{"formula": "ZnPd3Fe2", "sg": "P4/mmm", "xc": "PBEsol", "net spin moment [Bohr magnetons per atom]": 1.11}
{"formula": "MnLa3N", "sg": "P4/mmm", "xc": "HSE06", "remark": "doubtful", "net spin moment [Bohr magnetons per atom]": 0.66}